{"compound": "intermetallic IrAgCu3", "space_group": "Cm", "method": "HSE12s", "lowest zone-centre optic mode frequency (negative when imaginary) [cm^-1]": 44.45}
{"compound": "Pd2NiGe4", "space_group": "R-3m", "method": "DFT-r2SCAN", "D(E) averaged from about 0.2 eV below to about 0.2 eV above E_F [states/eV per atom]": 0.374}
{"compound": "ZrSi2O6", "space_group": "P-31m", "method": "revPBE0", "calculated band gap [eV]": 6.33}
{"compound": "Cd8S3SeTe4", "space_group": "P3m1", "method": "PET-OMat-S (machine-learned potential)", "lowest zone-centre optic mode frequency (negative when imaginary) [cm^-1]": 15.29, "Tr(κ_L)/3 at 300 K [W/(m·K)]": 2.889, "κ_L perpendicular to c at 300 K [W/(m·K)]": 2.989, "lattice thermal conductivity in the c direction at 300 K [W/(m·K)]": 2.688, "direction-averaged lattice contribution to the thermal conductivity at 300 K with every element isotopically pure [W/(m·K)]": 2.918}
{"compound": "Ti2Pt2S3Se5", "space_group": "Pm", "system": "+2.25% strain applied along the [001] axis", "method": "rVV10", "lowest zone-centre optic mode frequency (negative when imaginary) [cm^-1]": -80.65}
{"compound": "tantalum tungsten molybdenum sulfide (TaWMo2S8)", "space_group": "P3m1", "method": "HSE06+D3(BJ)", "formation energy from the elements [eV atom⁻¹]": -1.10}
{"compound": "mercury zinc selenide (HgZnSe2)", "space_group": "Pmc2_1", "method": "DFT-r2SCAN", "lowest zone-centre optic mode frequency (negative when imaginary) [cm^-1]": 21.52}
{"compound": "intermetallic TiTa2Cr", "space_group": "P4/mmm", "method": "MS0", "formation energy from the elements [eV atom⁻¹]": 0.06}